Simulation summary

NiPtF6 (R-3), +1.5% biaxial strain in the (0001) plane; DFT (LDA) (remark: doubtful); conduction-band effective mass 6.95 m0
MgCuBiBr (P4/mmm, #123); PET-OMat-S (machine-learned potential); second-order elastic constant C11 27.42 GPa; second-order elastic constant C12 44.97 GPa; second-order elastic constant C13 19.42 GPa; second-order elastic constant C33 117.0 GPa; second-order elastic constant C44 10.52 GPa